{"compound": "Mg6SeTe5", "space_group": "R3", "method": "PET-OMat-S (machine-learned potential)", "remark": "without LO-TO splitting", "highest-frequency Γ mode without LO–TO splitting [cm^-1]": 268}
{"compound": "NaSbN2", "space_group": "R-3m", "method": "PBEsol", "remark": "without LO-TO splitting", "highest-frequency Γ mode without LO–TO splitting [cm^-1]": 571}
{"compound": "ScPdAs", "space_group": "F-43m", "method": "PBEsol", "remark": "without LO-TO splitting", "highest-frequency Γ mode without LO–TO splitting [cm^-1]": 234}
{"compound": "Ti3Sn", "space_group": "Pm-3m", "system": "ε_[111] = -0.5%, uniaxial", "method": "PBEsol", "remark": "without LO-TO splitting", "highest-frequency Γ mode without LO–TO splitting [cm^-1]": 249}
{"compound": "YPd5Te", "space_group": "P4/mmm", "method": "PBEsol", "remark": "without LO-TO splitting", "highest-frequency Γ mode without LO–TO splitting [cm^-1]": 199}
{"compound": "lead tetrafluoride", "space_group": "I41/amd", "method": "PBEsol", "remark": "without LO-TO splitting", "highest-frequency Γ mode without LO–TO splitting [cm^-1]": 494}
{"compound": "Ca3PF3", "space_group": "P21/m", "method": "PBEsol", "remark": "without LO-TO splitting", "highest-frequency Γ mode without LO–TO splitting [cm^-1]": 479}
{"compound": "ScHfNO2", "space_group": "I212121", "method": "PBEsol", "remark": "without LO-TO splitting", "highest-frequency Γ mode without LO–TO splitting [cm^-1]": 848}